Calculated properties

r2SCAN+D3(BJ)-ATM predicts that a neutral Sc-on-In antisite in Sc2InN3 (Pmmm) (48-atom cell, from the pure elements) has an E_f of -4.77 eV.